Formula & Symmetry & Case & Method & Remark & Result \\
\hline
Sn3Bi6SbAs2 & C2/m & - & optPBE-vdW & - & average DOS within approximately ±0.4 eV of the Fermi level 0.585 states/eV per atom \\
MgAu$_{6}$ & P4/mmm & Va$_{\mathrm{Au}}^{0}$ (12-fold site), 28-atom simulation cell, Mg-rich chemical potentials & MS1 & doubtful: it includes the strain energy of another functional's geometry & energy of formation 0.33 eV \\
Zr2Ta3Ge4 & P21/c & (010) surface, 3.5 Å film & DFT-r2SCAN & - & average nearest-neighbor distance ⟨d$_{NN}$⟩ 2.618 angstrom; film thickness measured between the outermost atomic centers 2.918 angstrom; shortest interatomic distance 2.528 angstrom \\
Al$_{8}$PNAs$_{2}$Bi$_{2}$Sb$_{2}$ & Pm & - & DFT-r2SCAN & - & formation energy per atom -0.26 eV atom⁻¹ \\
ScGeSe & P4/nmm & - & DFT-r2SCAN & - & V/N 19.6 Å3/atom \\
Au$_{3}$Ag$_{2}$In$_{4}$ & P3m1 & In$_{\mathrm{Au}}^{0}$ (next to 4 Ag and 4 In), 36-atom supercell, elemental reference states & DFT (LDA) & doubtful: it includes the strain energy of another functional's geometry & energy of formation 0.16 eV \\
GaAlNSb & Cc & (010) surface, 7.5 Å film & HISS+SOC & - & computed minimum vertical band gap 1.592 eV \\
TaVPd$_{6}$ & P4/mmm & Mo$_{\mathrm{V}}$, 1 of 4 replaced & DFT-HSE06 & - & average DOS within approximately ±0.4 eV of the Fermi level 0.248 states/eV per atom; total spin magnetic moment of the cell 9.998 Bohr magnetons; largest on-site spin moment 2.487 Bohr magnetons \\
Sc$_{5}$Al$_{3}$ & I4/mmm & - & PET-OMat-S (machine-learned potential) & - & single-crystal elastic constant C44 62.52 GPa; Poisson's ratio ν$_{H}$ in the Hill approximation 0.253; longitudinal wave velocity of the polycrystalline aggregate 6.138 km s⁻¹; isotropic aggregate V$_{S}$ 3.530 km s⁻¹; Debye temperature (elastic) 425.2 K \\
MgAuBiTe$_{3}$ & P2$_{1}$/m & (110) surface, 7.8 Å thin film & DFT-PBEsol & - & ionization potential (IP) 4.93 eV \\
MgMnO2 & P21/m & neutral Mn-on-Mg antisite (site 2 of 2), 32-atom cell & DFT-PBEsol & - & computed largest energy gap near the Fermi level 0.642 eV; computed E$_{LUMO}$ − E$_{HOMO}$ 0.642 eV \\
MnAl & Pm-3m & In substituting for Mn, 1 in 16 & DFT-HSE06 & - & average DOS within approximately ±0.4 eV of the Fermi level 0.326 states/eV per atom; spin polarization around the Fermi energy -49.36 %; largest on-site spin moment 4.070 Bohr magnetons \\
ZrOsAs & P31m & Al$_{\mathrm{As}}$ (next to 6 Os and 3 Zr), 1 of 9 replaced & rSCAN & doubtful: the cells may differ in a second way, such as a distortion that only some of them made, so their differences needn't come from the stated change & average DOS within approximately ±0.4 eV of the Fermi level 0.414 states/eV per atom \\
CrSnO$_{4}$ & I-4m2 & (100) surface, 7.6 Å thin film & r2SCAN+rVV10 & - & ionization potential (IP) 5.86 eV \\
Cd3In & P4/mmm & Zn substituting for In, under +0.8% of biaxial strain in the (001) plane, 12.5% Zn & DFT-PBEsol & - & unit-cell parameter a 4.482 angstrom; unit-cell parameter c 4.369 angstrom; average distance from the impurity site to the 12 nearest atoms 3.063 angstrom; per-atom volume change ΔV/V$_{0}$ -0.853 % \\
Ga$_{5}$AlN$_{4}$As$_{2}$ & Cm & P$_{\mathrm{N}}$ (site 2 of 4), 1 of 12 replaced & DFT-r2SCAN & - & unit-cell parameter a 12.97 angstrom; cell length b 3.481 angstrom; unit-cell parameter c 8.218 angstrom; average distance from the impurity site to the 4 nearest atoms 2.342 angstrom; per-atom volume change ΔV/V$_{0}$ 3.015 % \\